At the PBE0-D3(BJ) on r2SCAN+rVV10 geometries level, the reaction Si-Si + H2S → Si-SH + H-Si of one molecule with one Si-Si bond in amorphous SiC:H with a hydrogen content of 42 at.% (simulation cell Si₄₀C₄₄H₆₀) (at one 2.21 Å bond picked for a low transition state, with the attacked Si bonded to 1 H, 2 C and 1 Si, and the leaving Si to 3 C and 1 Si at angles of 88°, 100° and 115° to the bond) (remark: the glass is a bond-switching model) shows a calculated zone-centre energy gap of the cell prior to the molecule's arrival of 4.32 eV and a calculated zone-centre energy gap of the cell before the neighbouring molecule reacts of 4.34 eV. According to hybrid DFT (HSE06), substitutional Si on the Al site paired with substitutional Si on the Al site in alpha-aluminium oxide (charge -1, spin 1/2, about C3 symmetry, nucleus: Al with 6 O at 1.89 to 1.97 Å, 2.85 Å from the atom with the most spin) (remark: this charge is never the stable one; the isotropic part lacks core polarization) has a smallest-magnitude principal component of A(²⁷Al) of 5.03 MHz, a principal ²⁷Al hyperfine coupling of second-largest magnitude of -6.93 MHz and a ²⁷Al principal hyperfine constant Aii (largest in magnitude) of -6.93 MHz. According to rev-vdW-DF2//r2SCAN+rVV10, the reaction Br* + H* → HBr(g) (recombinative desorption) at two neighbouring rebonded atoms at a step's foot (Ge-Br and Ge-H) on otherwise H-covered Si(001)-2×1 with rebonded SB steps (4.73 nm² cell) (remark: r2SCAN+rVV10 missed its lab check on barriers; a state with two lone dangling bonds may have a lower, spin-polarized form; no saddle was found) has an activation barrier of 2.40 eV. According to r2SCAN+rVV10, the band of the symmetric C-H stretch of CH3 bonded to Si (3 modes per cell) at the reacting site after the step SiMe3(NMe2) → SiMe3* + NMe2* on Ru(0001), with a quarter layer of O in hcp hollows (2×2) (1.0 nm² cell) (remark: the product may have lower forms) has a mean bond length ⟨r⟩ of the stretching bonds of 1.095 angstrom and a k∥ (Cartesian, interatomic, along the bond) of 29.9 eV/Å². According to DFT-PBEsol, the band of the Ga-F stretch of F bonded to Ga and W (mixed with the Zn-O stretch of OH bonded to two Zn; one mode per cell) at the reacting site before the step O-H* + O-WF5* → (O)2WF4* + HF (earlier: WF6 binds at O-H and loses F as HF) on amorphous InGaZnO₄ surface with 6.9 OH groups per nm² (1.2 nm² per periodic cell) (remark: not checked against measurements; one small patch, and a learned potential made the glass; less sure, as it couples to atoms that were held) has an IR intensity per cell from the dynamic dipole normal to the surface of 3.9 km/mol. According to rev-vdW-DF2, an ordered monolayer of the thiol C8H18S (R-SH → RS* + ½ H2, R = octyl) on bare W₂N(001) crystallizing in the tetragonal β-Mo₂N type (grafting density 5.46 molecules/nm², 1 per simulation cell) (remark: this kind of calculation missed its lab check) has a monolayer thickness (top atom of the uncoated surface to top atom of the molecules, excluding H) of 11.3 angstrom. At the DFT-PBEsol level, the band of the antisymmetric stretch of H bonded to Ru and Si (one mode per cell) at the reacting site after the step Si-H* + Ru(EtCp)(dmpd) → Si-Ru(EtCp)* + Hdmpd (dmpd = 2,4-dimethylpentadienyl) on H–Si(100)(2×1) with one Si–H bond per dimer atom (1.2 nm² per periodic cell) (remark: the product may have lower forms) shows a harm. freq. of 1033 cm^-1. According to DFT (r2SCAN), an O atom (bonded to 3 In; 3.81 Å from the defect) at an O vacancy holding one H (charge +1; as H on metal; the missing O was bonded to 4 In; nearest metals In at 2.1 Å, In at 2.2 Å, In at 2.6 Å, In at 2.6 Å and In at 3.7 Å) in amorphous 3:1:1 indium-gallium-zinc oxide (remark: not checked against measurements; a learned potential made the glass; without the cell's charged background, about 0.2 eV higher per unit of positive charge; with the core hole its sign may differ) has an O 1s binding energy shift without final-state effects, relative to the O average in the defect-free film of 0.04 eV and an initial-state oxygen 1s core-electron binding energy minus that of the same atom without the defect of 0.10 eV. At the DFT (r2SCAN) level, an O atom (bonded to 3 In and 1 Zn; 2.60 Å from the defect) at an O vacancy with one H 2.8 Å away (charge -1; as H on metal; the missing O was bonded to 2 In and 1 Zn; the metals nearest to the vacant site are In at 1.8 Å, Zn at 1.9 Å, In at 2.5 Å, Zn at 2.7 Å and In at 3.6 Å) in non-crystalline In-Zn oxide of metal composition In:Zn = 5:1 (remark: such values missed their lab check; a learned potential made the glass; it may ionize in a larger cell; metals trap two of the electrons, and in HSE06 such forms are almost never as stable as charge +1) shows an electric quadrupole coupling constant C_Q of the O-17 nucleus of -1.22 MHz and an asymmetry parameter of the nuclear quadrupole interaction of 0.33. At the optB88-vdW//rev-vdW-DF2 level, N₂H₄* + I* -> NH₂NH* + HI* on Cu (111) (remark: not checked against measurements) shows an energy change of the surface reaction, each species adsorbed on its own of 1.66 eV. According to PBEsol on HSE06 geometries, substitutional Pd on the Zr site in monoclinic zirconium oxide (charge -3, spin 1/2, about C1 symmetry, nucleus: O with 2 Zr at 1.96 to 2.05 Å and 1 Pd at 2.16 Å, 2.16 Å from the atom with the most spin) has an a_iso(¹⁷O) of -49.8 MHz, an electron–nuclear dipolar coupling constant T for ¹⁷O (A∥ = A_iso + 2T) of -8.68 MHz, a ¹⁷O quadrupolar coupling constant CQ of -1.63 MHz and a Voronoi spin population of the atom of 0.062 electrons. At the LAK on r2SCAN geometries level, an O atom (bonded to 1 In, 2 Ga and 1 Zn; 3.57 Å from the defect) at an O vacancy with one H 2.5 Å away (charge -1; as H on metal; the missing O was bonded to 2 In, 1 Ga and 1 Zn; the metals nearest to the vacant site are In at 1.8 Å, In at 1.9 Å, Ga at 2.3 Å, Zn at 2.5 Å and Zn at 3.7 Å) in amorphous 1:3:2 indium-gallium-zinc oxide (remark: such values missed their lab check; a learned potential made the glass; metals trap two of the electrons, and in HSE06 such forms are almost never as stable as charge +1; the sign means little, as η is near 1) shows an electric quadrupole coupling constant C_Q of the O-17 nucleus of 2.09 MHz. At the transition-state theory on r2SCAN+rVV10 level, the reaction Al-O + H2 → Al-H + H-O of one molecule with one Al-O bond in Al₂SiO₅ glass (for one representative 1.76 Å Al–O bond, attacked Al coordinated by 4 O, leaving O by 3 Al, at 114° and 128° to the breaking bond) (remark: not checked against measurements; a learned potential made the glass; may be several orders of magnitude too high; the search is unsure in glasses with a metal; rough, as the saddle's unstable mode wasn't resolved; the attacked bond doesn't fully break; a higher saddle may lie on the way; no tunnelling or back reaction) shows a base-10 logarithm of the unimolecular rate constant in s⁻¹ for reaction of the pre-reactive complex at 25 °C of -31.7 and a log10 of the reaction rate per bond in s⁻¹ at 25 °C, in equilibrium with the gas at 1 bar of -38.1. At the HISS level, interstitial C near the interface of amorphous Al2O3 on amorphous InGaZn4O7 (1.8 Å into the amorphous InGaZn4O7 from interface 1, bonded to 3 O at charge +4, bonded to 1 O + 2 Zn at charge 0, Fermi level at the VBM of amorphous InGaZn4O7, against graphite) (remark: one site in one model; not converged with the cell's size; its depth differs with its charge; not checked against measurements) shows a ΔHf (q = +4) of -9.22 eV, a ΔHf (q = +3) of -5.46 eV and a ΔHf (q = +2) of -3.02 eV. According to DFT (r2SCAN), an O atom (bonded to 2 In and 1 Ga; 3.01 Å from the defect) at interstitial H (charge +1; as a hydroxyl; nearest metals Ga at 2.4 Å, In at 2.6 Å, In at 2.7 Å, In at 3.4 Å and In at 3.6 Å) in amorphous In-Ga oxide (In:Ga = 3:1) (remark: such values missed their lab check; a learned potential made the glass) has an electric quadrupole coupling constant C_Q of the O-17 nucleus of 6.00 MHz and an asymmetry parameter of the nuclear quadrupole interaction of 0.58. At the DFT (r2SCAN) level, an O atom (bonded to 1 In, 1 Ga and 1 Zn; 2.73 Å from the defect) at interstitial H (charge -1; as H on metal; nearest metals Zn at 1.7 Å, Ga at 1.9 Å, Zn at 2.4 Å, Ga at 2.5 Å and In at 3.4 Å) in amorphous 1:2:1 indium-gallium-zinc oxide (remark: such values missed their lab check; a learned potential made the glass; usually not the lowest form at this charge) shows an electric quadrupole coupling constant C_Q of the O-17 nucleus of 5.03 MHz and an asymmetry parameter of the nuclear quadrupole interaction of 0.82. At the RPBE on r2SCAN geometries level, the O primary knock-on atom (PKA) in Si₂N₂O (disilicon dinitride oxide) (single 22.6 eV recoil event, 200-atom sinoite supercell with a > b > c at 0 K, struck atom 2-fold coordinated by Si, momentum along [-0.39 1 -0.21], at 48° to the direction of a bonded atom, initial line of flight passing 0.6 Å from the N atom 2.6 Å ahead) (remark: not checked against measurements) shows a maximum potential energy along the trajectory relative to the perfect crystal of 16.95 eV. According to optB86b-vdW on r2SCAN geometries, Mg diffusion by exchange with a vacancy in Ti₅Si₃ (pentatitanium trisilicide) in No. 193 (Ti-site substitutional–vacancy pair, vacancy also on the Ti site) (remark: not checked against measurements; a structure wasn't relaxed in its final electronic state) has a solute–vacancy binding energy (positive = attractive) of 0.19 eV. According to r2SCAN+rVV10, Zn-Hf co-doped wurtzite AlN with 16.7% Zn and 16.7% Hf on the cation sites ((0001)-oriented film at -1% epitaxial strain, biaxial, one Al₃₂Zn₈Hf₈N₄₈ special quasirandom structure, uniform switching through the hexagonal layered (h-BN-type) phase) (remark: not checked against measurements) has a transition-state energy for polarization switching, relative to the initial polar state of 383.6 meV per formula unit, an E_reversed − E_initial (dopants fixed in place) of -8.2 meV per formula unit and a half the switched polarization along c of 126.2 μC/cm2. According to DFT (r2SCAN), F interstitial in an amorphous In-Ga mixed oxide (In:Ga = 1:5 by moles of metal) (-1 charge state, F as fluoride coordinated to two Ga atoms at 2.08 and 2.09 Å) (remark: a learned potential made the glass) has a highest harmonic wavenumber of the defect with the host atoms frozen of 342 cm^-1 and a net charge on that F (Bader partitioning) of -0.81 e. At the ωB97X-D3(BJ) level, the product complex of the gas-phase protolysis MnCp2 + HCOOH → Mn(HCOO)Cp + CpH (sextet) shows a Hirshfeld fragment charge (first reactant) of 0.29 e and a net unpaired spin population on the atoms from the first reactant of 4.86. At the DFT (r2SCAN) level, an O atom (bonded to 3 In; 3.58 Å from the defect) at interstitial H (charge -1; as a hydroxyl; nearest metals In at 2.5 Å, In at 2.6 Å, In at 2.8 Å, In at 2.9 Å and In at 3.3 Å) in In₂O₃ in the amorphous phase (remark: not checked against measurements; a learned potential made the glass; it may ionize in a larger cell; metals trap two of the electrons, and in HSE06 such forms are almost never as stable as charge +1; without the cell's charged background, about 0.2 eV higher per unit of positive charge; with the core hole its sign may differ) shows an O 1s binding energy shift without final-state effects, relative to the O average in the defect-free film of -0.60 eV and an initial-state oxygen 1s core-electron binding energy minus that of the same atom without the defect of -0.14 eV. According to DFT (r2SCAN), an In atom (bonded to 4 O; to 5 O without the defect; 2.12 Å from the defect) at an O vacancy (charge 0; the missing O was bonded to 3 In and 1 Zn; nearest metals Zn at 1.5 Å, In at 2.1 Å, In at 2.1 Å, In at 2.6 Å and In at 3.5 Å) in amorphous 2:1:1 indium-gallium-zinc oxide (remark: not checked against measurements; a learned potential made the glass; it may ionize in a larger cell; with the core hole its sign may differ) has an In 1s binding energy shift without final-state effects, relative to the In average in the defect-free film of 0.48 eV and an initial-state indium 1s core-electron binding energy minus that of the same atom without the defect of 0.59 eV. At the HISS level, interstitial H near the interfaces of Hf₀.₅Zr₀.₅O₂ over SiO₂ on Si(001) (at 1.7 Å from interface 2 into a-SiO₂ (first a-SiO₂/Hf₀.₅Zr₀.₅O₂ interface), q = +1: bonded to 1 O, q = -1: bonded to 2 Hf) (remark: one site in one model; shallow levels aren't counted; its depth differs with its charge) shows a preferred charge state for a Fermi level at the Si valence-band edge of 1 e and a stable charge state at the Si CBM of -1 e. According to DFT (r2SCAN), a Zn atom (bonded to 4 O; 3.63 Å from the defect) at interstitial H (charge -1; as H on metal; nearest metals Zn at 1.7 Å, Zn at 1.7 Å, Zn at 2.5 Å, Zn at 2.7 Å and In at 3.0 Å) in amorphous 2:1:3 indium-gallium-zinc oxide (remark: not checked against measurements; a learned potential made the glass; usually not the lowest form at this charge; includes a lasting rearrangement of the glass; without the cell's charged background, about 0.2 eV higher per unit of positive charge; with the core hole its sign may differ) has a Zn 1s binding energy shift without final-state effects, relative to the Zn average in the defect-free film of -0.20 eV and an initial-state zinc 1s core-electron binding energy minus that of the same atom without the defect of 0.23 eV. At the r2SCAN+rVV10 level, a periodic (100) heterostructure of rutile-structured TiO₂ and ZrO₂ (7/1 cation-layer period, stress-free, P2 symmetry) (remark: not checked against measurements; the rutile cell can't hold a distortion that may lower it) shows an effective CN of Zr atoms of 6, a maximum deviation of zirconium from its ideal crystallographic position of 0.00 angstrom and a maximum deviation of oxygen from its ideal crystallographic position of 0.16 angstrom. According to transition-state theory on r2SCAN+rVV10, the reaction As-Se + H2 → As-H + H-Se of one molecule with one As-Se bond in amorphous As2Se3 (at one 2.42 Å bond picked as typical, with the attacked As bonded to 3 Se, and the leaving Se to 2 As at an angle of 91° to the bond) (remark: not checked against measurements; a learned potential made the glass; the attacked bond doesn't fully break; no tunnelling or back reaction) has a log10(A/s⁻¹) at 25 °C (ZPE term included in A) of 13.1, a base-10 logarithm of the unimolecular rate constant in s⁻¹ for reaction of the pre-reactive complex at 400 °C of -0.4, a log10 of the reaction rate per bond in s⁻¹ at 400 °C, in equilibrium with the gas at 1 bar of -5.9, a log10(A/s⁻¹) at 400 °C (ZPE term included in A) of 12.1, a base-10 logarithm of the unimolecular rate constant in s⁻¹ for reaction of the pre-reactive complex at 900 °C of 4.5 and a log10 of the reaction rate per bond in s⁻¹ at 900 °C, in equilibrium with the gas at 1 bar of -0.4. According to HISS, substitutional N on the O site in tetragonal rutile stannic oxide (spin-polarized, total moment 1 μB at charge state +4 and 2 μB at charge state +3, not the lowest-energy structure but a metastable one at charge state +3) (remark: it has rearranged away from the named sites; the same atoms are lower as another defect; one charge is never the lowest (negative U)) has a generalized coordinate change ΔQ, charge states +4/+3 of 3.43 amu^½ Å and a maximum displacement of any atom between the q = +4 and q = +3 geometries of 0.20 angstrom. At the r2SCAN+rVV10 level, the reaction NH3 → NH2* + H* (dissociative adsorption) on bare α-quartz SiO2(0001), closed by siloxane bridges (1.44 nm² cell) (remark: one edge is a state of the slab's back) shows an E_HOMO − E_vac of the slab before the reaction step of -8.78 eV and a position of the initial slab's lowest empty electronic state relative to E_vac of -2.26 eV. According to DFT-PBEsol, vacancy-containing ZrO₂, antipolar o-phase (Pbca), 1.56% of O lattice sites unoccupied without compensation (epitaxially matched to polar-phase (111) at -2% in-plane biaxial strain, oriented to minimize its own energy, Zr₃₂O₆₃ cell) (remark: not checked against measurements) has a shortest axis of the pseudocubic unit cell of 4.993 angstrom, a bpc (apc ≤ bpc ≤ cpc) of 5.025 angstrom and a long-axis lattice parameter of the pseudocubic cell of 5.209 angstrom. According to r2SCAN+rVV10, a bilayer of α-In2Se3-type Ga2Te3 (fourfold side down) in AbBcA CbBaC stacking (stacking notation starts at the bottom, capitals mark anions) (remark: not checked against measurements; rough, as the gap is nearly or fully closed; a layer's own planes slip at some shifts, so it may keep its form only by symmetry) has a VBM with respect to the top-side vacuum level (at 0.30 of the way from Γ to M) of -5.380 eV, a contribution of layer 1 from the bottom to the valence band maximum of 0.00 %, a contribution of layer 2 from the bottom to the valence band maximum of 100 %, a M-point conduction-band minimum (CBM) measured from the upper-surface vacuum level of -5.384 eV, a layer-resolved CBM weight (layer 1, numbered bottom to top) of 94 % and a layer-resolved CBM weight (layer 2, numbered bottom to top) of 6 %. At the r2SCAN ΔSCF on r2SCAN+rVV10 geometries level, a C atom (in C2H6AlO; bonded to 3 H and C) of the adsorbed product of the step O-AlEt2* + H2O → O-AlEt(OH)* + C2H6 (earlier: AlEt3 monomer binds at O-H and loses Et as C2H6) on amorphous Ta₂O₅ with a surface OH density of 4.7 nm⁻² (adsorbed at a surface density of 0.79 × 10¹⁴ per cm²) (remark: its lab check passed, but had no case like this; one small patch, and a learned potential made the glass; the surface is metastable, as it has a lower form; the product may have lower forms) shows a binding energy Eb of the carbon 1s level with respect to the vacuum level of the surface without adsorbates (calibrated to one measured line) of 289.10 eV.